First-principles data

Calculations on Cs2Cu2NiF6 in C2/m with r2SCAN+U yield a volume of 16.6 Å³/atom.

Calculations on Ca4Pd5As5 in Cmcm with r2SCAN yield an unscreened plasma frequency of 2.91 eV, a √⟨v_F²⟩ of 4.34 ×10⁵ m/s, a product of resistivity and mean free path of 27.3 ×10⁻¹⁶ Ω m², a minimum unscreened plasma frequency of 2.22 eV, a largest principal value of ωp of 3.79 eV and a resistivity–mean free path product along the best axis of 16.5 ×10⁻¹⁶ Ω m².

Calculations on MgTi2O2(PO4)2 in P21/c with r2SCAN yield an effective mass of electrons along the crystallographic b axis of 4.1 m0, an electron effective mass m* along a direction tilted 24° from the reciprocal axis a* of 4.5 m0 and an electron effective mass at 24° from the c axis of 20 m0.

With r2SCAN+rVV10, we obtain for Ag3ScBa2Sb4 in P-4m2, #115 (remark: metallic, and in good metals electrons carry most of the heat) a K/μ of 2.49, a longitudinal wave velocity of 3.51 km s⁻¹, a shear sound velocity of 1.80 km s⁻¹, a vm of 2.01 km s⁻¹, a TD of 198 K and a minimum phonon thermal conductivity of 0.43 W m-1 K-1.

Calculations on ordered Y3Mg1.5Zn0.5 in P21/m, #11 with r2SCAN yield a shortest Y–Zn bond length of 2.98 angstrom and a shortest Y–Mg bond length of 3.17 angstrom.

Calculations on Cs3HSe2O8 in C2/c, #15 with r2SCAN yield a zz component of the H electric-field-gradient tensor in its principal axis system of -0.34 ×10²¹ V/m², an asymmetry parameter η of the H EFG tensor of 0.75, an absolute value of eQV_zz/h at the hydrogen nucleus of 0.023 MHz, a position of the highest-frequency peak in the hydrogen NQR spectrum of 0.022 MHz, a zz component of the Se electric-field-gradient tensor in its principal axis system of 7.11 ×10²¹ V/m² and an asymmetry parameter η of the Se EFG tensor of 0.08.

With r2SCAN, we obtain for TlLiKF5 in C2/c, #15 a calculated direct gap Eg^dir of 3.98 eV and a calculated band gap with SOC of 3.96 eV.

Calculations on C5H11MnNO6 in Cc, #9 with r2SCAN+U+rVV10 yield an elastic constant C11 of 44.6 GPa, an elastic constant C12 of 26.3 GPa, an elastic constant C13 of 20.2 GPa, an elastic constant C22 of 49.2 GPa, an elastic constant C23 of 22.0 GPa and an elastic constant C33 of 25.5 GPa.

Calculations on Sr2CaNi7B2 in R-3m with r2SCAN yield a Re εr at 633 nm wavelength of -3.8 and a dielectric loss factor ε″ at 633 nm wavelength of 15.

Calculations on AgTeCl5 in Cc, #9 with r2SCAN+rVV10 yield a shortest Te–Cl bond length of 2.33 angstrom and a shortest Ag–Cl bond length of 2.49 angstrom.

With r2SCAN+rVV10, we obtain for K2TeBr4 in I4/mmm, #139 a VB1–VB2 splitting of 0.86 eV.

Calculations on C6H6N2O2 in P21/c, #14 with r2SCAN+rVV10 yield an elastic constant C44 of 7.5 GPa, an elastic constant C55 of 11.7 GPa, an elastic constant C66 of 18.9 GPa, an elastic constant C15 of -2.5 GPa, an elastic constant C25 of 0.3 GPa and an elastic constant C35 of -14.4 GPa.